Simulation summary

* ordered Ta₀.₆Nb₀.₄C (R3̄m, No. 166), +1% biaxial strain in the (0001) plane, other dimensions held: GGA-PBEsol mean distance to the nearest neighbour 2.233 Å, shortest distance from Nb to its first shell of neighbours 2.236 Å, longest distance from Nb to its first shell of neighbours 2.248 Å